{"formula": "AlCu2Ti", "sg": "No. 123", "xc": "r2SCAN", "elastic Debye temperature θ_D [K]": 415.0}